Calculated properties

## BaCa2Mg2Sn2 (#166), point defect Zn_Mg, substitution level 1/8
DFT-PBEsol results
substitution energy E_sub: -0.03 eV

## HoNiBi (F-43m), (110) surface, 4.5 Å film
DFT-r2SCAN results
largest local magnetic moment (spin contribution): 3.856 μ_B

## YSc2In3N6 (Pmmm), As substituting for N (next to 4 In and 2 Sc), 1 in 24
DFT (LDA) results
remark: doubtful: it includes the strain energy of another functional's geometry
substitution energy E_sub: 3.21 eV

## Hf2FeIr (#123), point defect V_Fe×, 32-atom simulation cell
DFT-PBEsol results
DOS within ~0.4 eV of EF: 0.587 states/eV per atom
spin polarization near EF: 24.08 %
net magnetic moment of the simulation cell (spin only): 3.648 μ_B
largest local magnetic moment (spin contribution): 1.141 μ_B

## SrAgBiSe3 (010) (#11), t_film = 4.2 Å
DFT-HSE06 results
surface energy σ: 0.33 J m-2

## Co3Al (#225)
DFT-HSE06 results
remark: doubtful: the cells may be in different spin or electronic states, so their differences needn't come from the stated change
magnetic moment: 1.29 μB/atom

## TiRu3P2 (#26)
DFT-PBEsol results
compression modulus: 256 GPa

## 2H-WS2 (P63/mmc), neutral Ar interstitial, 24-atom cell, W-rich
PET-MAD-S 1.6 (machine-learned potential) results
remark: doubtful: it includes the strain energy of another functional's geometry
formation energy E_f: 3.64 eV

## NiAs-type ScTe (#194), point defect Nb_Sc, substitution level 1/24
DFT-r2SCAN results
DOS within ~0.4 eV of EF: 0.755 states/eV per atom

## Sc5Si2Bi (Fmmm), neutral Bi vacancy, 32-atom cell, from the pure elements
MS-PBEl results
remark: doubtful: it includes the strain energy of another functional's geometry
formation energy E_f: 3.61 eV

## CaMgS2O8 (P-3m1)
DFT-HSE06 results
calculated energy gap: 7.87 eV

## ScZrS (P4/nmm), (100) surface, 7.2 Å film
AM05 results
workfunction: 2.82 eV

## Ta3Nb5C4 (P3m1), W substituting for Ta (site 1 of 3), 1 in 12
HSE03 results
DOS within ~0.4 eV of EF: 0.280 states/eV per atom

## CsKAgSb (#11), point defect Si_Sb, substitution level 1/8
DFT-HSE06 results
calculated maximum gap around the Fermi energy: 0.999 eV
calculated E_LUMO − E_HOMO: 0.999 eV
net magnetic moment of the simulation cell (spin only): 1 μ_B
largest local magnetic moment (spin contribution): 0.269 μ_B

## IrSn2 (#225), point defect Pd_Sn, substitution level 1/16
DFT-r2SCAN results
DOS within ~0.4 eV of EF: 0.452 states/eV per atom

## Ti2Pt9In (#123), point defect In_Pt× (site 2 of 4), 24-atom cell, chemical potentials of the pure elements
DFT-HSE06 results
remark: doubtful: it includes the strain energy of another functional's geometry
formation energy E_f: 0.75 eV

## PtPd2Ge4 (R-3m)
DFT-r2SCAN results
cell length a: 3.947 Å
lattice parameter c: 27.26 Å
ρ: 9.464 g/cm3
mean NN distance: 2.544 Å
minimum interatomic distance: 2.510 Å

## Cd3Zn5S5Se3 (#1), point defect S_Se× (next to 3 Cd and 1 Zn), 32-atom cell, chemical potentials of the pure elements
SOGGA results
remark: doubtful: it includes the strain energy of another functional's geometry
formation energy E_f: -0.21 eV

## Rb2Se5 (010) (#12), t_film = 17.0 Å
DFT-PBEsol results
IP: 4.43 eV

## Sr2IrZn (R3m), (11-20) surface, 6.5 Å film
DFT-r2SCAN results
mean NN distance: 2.747 Å
distance between the top and bottom atomic planes of the slab: 4.292 Å
minimum interatomic distance: 2.395 Å

## Zr2Nb (100) (#129), t_film = 8.3 Å
optPBE-vdW results
workfunction: 3.52 eV

## Pb2GeBr6 (#162), two-dimensional structure, thickness 1 layer
SG4 results
conduction band minimum below the vacuum level: 4.05 eV

## ZnPbTi4N2 (#187), point defect Al_Ti (site 2 of 2), substitution level 1/16
HISS results
DOS within ~0.4 eV of EF: 0.394 states/eV per atom

## NaMgSb (#129), point defect Ca_Mg, substitution level 1/16
GW (G0W0@r2SCAN) results
calculated maximum gap around the Fermi energy: 1.793 eV
calculated E_LUMO − E_HOMO: 1.793 eV

## CuAl2O4 spinel, point defect P_O, substitution level 1/16
DFT-PBEsol results
DOS within ~0.4 eV of EF: 0.332 states/eV per atom
spin polarization near EF: -39.87 %
net magnetic moment of the simulation cell (spin only): 0.987 μ_B
largest local magnetic moment (spin contribution): 0.366 μ_B

## LaY3O6 (#146), point defect Li_i×, 30-atom simulation cell
DFT-r2SCAN results
maximum host-atom displacement: 0.427 Å

## CrPt2Ni (P4/mmm), Co substituting for Cr, 1 in 8
GAM results
DOS within ~0.4 eV of EF: 1.319 states/eV per atom
spin polarization near EF: 14.23 %
net magnetic moment of the simulation cell (spin only): 29.56 μ_B
largest local magnetic moment (spin contribution): 3.011 μ_B

## NaC4N3 (#2), point defect B_C (site 2 of 4), doped with 3.12% boron
DFT-r2SCAN results
cell length a: 3.673 Å
b lattice parameter: 7.725 Å
lattice parameter c: 9.290 Å
mean nearest-neighbor distance dNN of the dopant site: 1.279 Å
relative change in mean atomic volume: 0.856 %

## MgSc2Pd3 (P4/mmm)
DFT-PBEsol results
DOS within ~0.2 eV of EF: 0.530 states/eV per atom

## SnGeS2Se2 (#156), point defect Se_S× (next to 3 Ge), 24-atom simulation cell
HSE12s results
calculated maximum gap around the Fermi energy: 0.718 eV
calculated E_LUMO − E_HOMO: 0.718 eV

## Sr4Al2Ge2AsP (Pm)
DFT-r2SCAN results
ρ: 3.716 g/cm3
mean NN distance: 2.634 Å
cell length a: 7.611 Å
b lattice parameter: 4.270 Å
lattice parameter c: 9.441 Å
angle between the a and c axes of the conventional cell: 107.3 °

## Zr10AlSnSb4 (#5), point defect Sb_i×, 32-atom cell, chemical potentials of the pure elements
PET-OMAD-S (machine-learned potential) results
formation energy E_f: 3.03 eV